gaseous NiH2⁻ (doublet, anion of: nickel dihydride) was studied in ωB97X-D3(BJ), where its Hirshfeld atomic charge of Ni equals -0.43 e, its Hirshfeld charge per H atom equals -0.28 e, its Ni Hirshfeld spin population equals 1.01 and its Hirshfeld spin density on each hydrogen atom equals -0.01.
gaseous NiCp⁻ (triplet, anion of: (cyclopentadienyl)nickel) was studied in ωB97X-D3(BJ) (remark: a ground state's spin is unsure), where its Hirshfeld atomic charge of Ni equals -0.37 e, its net Hirshfeld charge on the C₅H₅ ligand equals -0.63 e, its Ni Hirshfeld spin population equals 1.79 and its Hirshfeld spin population ρs(Cp) equals 0.21.
gaseous Ni(CO)(CNMe) (name: carbonyl(methyl isocyanide)nickel) was studied in ωB97X-D3(BJ), where its Hirshfeld atomic charge of Ni equals -0.11 e, its Hirshfeld partial charge on the carbonyl (CO) ligand equals -0.07 e and its Hirshfeld charge on the methyl isocyanide ligand equals 0.18 e.
Within ωB97X-D3(BJ), gaseous Ni(vtms)(CO)2 (name: dicarbonyl(vinyltrimethylsilane)nickel) is found to have a Hirshfeld atomic charge of Ni of 0.01 e, a Hirshfeld charge on the vinyltrimethylsilane ligand of -0.04 e and a charge per CO ligand (Hirshfeld) of 0.01 e.
gaseous Ni(allyl)⁺ (singlet, cation of: (allyl)nickel) was studied in ωB97X-D3(BJ), where its Hirshfeld atomic charge of Ni equals 0.53 e and its allyl Hirshfeld charge equals 0.46 e.
gaseous NiCl2(cod)⁻ (doublet, anion of: dichloro(1,5-cyclooctadiene)nickel) was studied in ωB97X-D3(BJ), where its Hirshfeld atomic charge of Ni equals 0.10 e, its Hirshfeld charge per Cl atom equals -0.48 e, its Hirshfeld charge on the 1,5-cyclooctadiene ligand equals -0.14 e, its Ni Hirshfeld spin population equals 0.98, its Hirshfeld spin density on each chlorine atom equals 0.01 and its Hirshfeld spin population on the 1,5-cyclooctadiene ligand equals -0.01.
Within ωB97X-D3(BJ), gaseous Ni(PF3)4⁺ (doublet, cation of: tetrakis(trifluorophosphine)nickel) is found to have a Hirshfeld atomic charge of Ni of -0.06 e, a Hirshfeld charge on each trifluorophosphine ligand of 0.27 e, a Ni Hirshfeld spin population of 0.89, a lowest Hirshfeld spin population on one trifluorophosphine ligand of 0.02 and a highest Hirshfeld spin population on one trifluorophosphine ligand of 0.06.